DFT (r2SCAN) gives Sr8Ga2Sn (C2/m) a nearest neighbours (Sr–Ga) of 3.22 Å and a nearest neighbours (Sr–Sn) of 3.46 Å.
DFT (r2SCAN) gives monoclinic Ca2 Na3 O6 Rh1 (#12) a mean Bader basin volume (Na) of 8.2 Å³, a mean Bader basin volume (Ca) of 11.4 Å³, a mean Bader basin volume (Rh) of 10.7 Å³ and a mean Bader basin volume (O) of 15.3 Å³.
DFT (r2SCAN) gives hexagonal Au1 Ga3 Ge2 In3 (#189) an interband ε2 (3 eV) of 11 and an interband ε2 (5 eV) of 2.8.
DFT (r2SCAN) gives tetragonal Au1 Ni2 Ta1 (#119) a calculated band gap of 0.0 eV.
r²SCAN+rVV10 predicts that trigonal O8 P2 W1 (#164) has an electron density of states mass of 1.0 m_e, an effective density of conduction states at 300 K of 2.6e+19 per cm³, a distance to the next conduction band of 0.34 eV, a hole mass of 11 m_e, a hole density of states mass of 26 m_e and an effective density of valence states at 300 K of 3.3e+21 per cm³.
DFT (r2SCAN) gives TaNb5Sb2 (P-4m2) a permittivity at 633 nm (ε1) of 6.4 and a permittivity at 633 nm (ε2) of 27.
DFT (r2SCAN) predicts that orthorhombic Ga1 Hf1 Ta1 (#69) has an elastic constant (C11) of 305 GPa, an elastic constant (C12) of 108 GPa, an elastic constant (C13) of 82.4 GPa, an elastic constant (C22) of 293 GPa, an elastic constant (C23) of 92.4 GPa and an elastic constant (C33) of 314 GPa.
DFT (r2SCAN) gives BaMgAu2Ga (I-4m2) an interband ε2 (0.5 eV) of 75, an interband ε2 (0.75 eV) of 41, an interband ε2 (1 eV) of 44, an interband ε2 (1.25 eV) of 25, an interband ε2 (1.5 eV) of 26 and an interband ε2 (2 eV) of 12.